Formula & Space group & Case & Method & Remark & Result \\
\hline
bare TiN(100) & - & reaction [C2H3O2]* + MoO2Br2 → Br* + [C2H3O2]MoO2Br* at a full inhibitor layer of acetic acid (bound by AcOH → C2H3O2* + ½ H2; 5.6 per nm²), 1.78 nm² cell, gas at 10 Pa & transition-state theory on rev-vdW-DF2//r2SCAN+rVV10 & not checked against measurements; from a constrained structure, not a true saddle; the adsorbed precursor is ionized, so this holds only at about one per cell; the constraint may raise the top; with estimated vibrations & Arrhenius activation energy of the reaction from the adsorbed state at 400 °C 1.44 eV; log10 of the rate constant from the adsorbed state in s⁻¹ at 400 °C 0.3; log10(r$_{fwd}$ / s⁻¹) per site at 400 °C, reverse reaction neglected -8.8 \\
amorphous InGaZnO4 of low density (4.75 g/cm³) & - & O atom (bonded to 1 In and 2 Zn; 2.72 Å from the defect) at an O vacancy holding one H (charge +1; as H on metal; the missing O was bonded to 2 Ga and 1 Zn; nearest metals Zn at 2.0 Å, Ga at 2.5 Å, Ga at 3.3 Å, In at 3.6 Å and In at 3.7 Å) & LAK on r2SCAN geometries & such values missed their lab check; a learned potential made the glass; includes a lasting rearrangement of the glass & ¹⁷O QCC (C_Q) 4.88 MHz \\
Si(OH)$_2$(NH$_2$)(N(SiH$_3$)$_2$) + H$_2$O → Si(OH)$_3$(NH$_2$) + SiH$_3$(NHSiH$_3$) (in water) & - & non-ionized species at 1 mol·L⁻¹ in pure water, solvent not modeled explicitly & ωB97M-V/SMD//B3LYP-D4 & checked against only a few measurements & Gibbs free energy of reaction at 25 °C -40.0 kJ/mol; electronic reaction energy -19.4 kJ/mol \\
NiSi$_2$ & Fm$\bar{3}$m & off-center H on the Si site & LAK + defect scattering theory & not checked against measurements; the real crystal may never be dilute in its defects & residual resistivity per atomic percent in the dilute limit 12.7 μΩ cm per at.% \\
AlN & - & Si-on-N substitution (Si$_{N}$), lowest-energy configuration for each charge state & DD-r2SCAN & not checked against measurements & defect relaxation volume for q = 0 17.9 Å^3; strain derivative of the formation energy in charge state 0 under tensile biaxial strain in the (001) plane -335 meV/%; dE_f/dε for uniaxial stress ∥ [100] (ε > 0 in tension, q = 0, min. over orientations) -162 meV/%; strain sensitivity of the defect formation energy under [100] uniaxial tensile stress, signed maximum over orientations (q = 0) -98 meV/% \\
Ta4N3 & I4/mmm & Ta migration by the vacancy mechanism, an ordered alloy, self-diffusion, rich limits set by the pure elements or spontaneous vacancies, ignoring other compounds & PBEsol on r2SCAN geometries & the same calculation in r2SCAN missed its lab check; diffusion in real samples may be far faster & activation energy for diffusion including vacancy formation in the tantalum-rich limit 4.56 eV; activation energy for diffusion including vacancy formation in the nitrogen-rich limit 3.55 eV \\
ZrO$_2$ in the monoclinic P21/c phase with Ge on 12.5% of cation sites, the dopants occupying adjacent cation planes in turn, planes perpendicular to the polar-phase b axis & - & Zr$_{28}$Ge$_4$O$_{64}$ supercell, zero stress & r2SCAN+rVV10 & the monoclinic phase is strongly distorted & mean static relative permittivity at constant strain 19.2; smallest eigenvalue of the static ε$_r$ tensor at zero strain change 16.5; intermediate principal static dielectric constant (strain-clamped) 19.7; highest principal component of the static clamped-strain permittivity 21.3 \\
clean (110) surface of tungsten & - & C atom (in C5H16NSi2; bonded to 3 H and Si; one of 5 alike) of reacted SiMe3(NHSiMe3) (split into C5H16NSi2 (on W) and CH3 (on W)), surface coverage 0.88 nm⁻² & RPBE ΔSCF on r2SCAN+rVV10 geometries & not checked against measurements; other products may be lower & core-level C 1s binding-energy shift (relative to C bonded to 3 H and Si in gaseous SiMe3(NHSiMe3), after adding the adsorbate-free surface's work function) -0.99 eV \\